Simulation summary

Task: estimate the r2SCAN ΔSCF on r2SCAN+rVV10 geometries result for a surface Hf atom (bonded to 6 O, and to N of the adsorbate; 1.2 Å below the adsorbate-free surface's top heavy atom) beside reacted SiH2(NHtBu)2 (split into C4H12NSi (on Hf and O) and C4H10N (on Hf)) on bare (-111) surface of monoclinic HfO2 (surface concentration Γ = 0.76 nm⁻²) (remark: its lab check passed, but had no case like this; other products may be lower; less sure for a transition metal in a compound).
Answer: Hf 4f7/2 CLS relative to the substrate component -0.44 eV, initial-state Hf 4f7/2 chemical shift referenced to the substrate signal -0.44 eV and relaxation contribution to the Hf 4f7/2 chemical shift with respect to the substrate peak 0.00 eV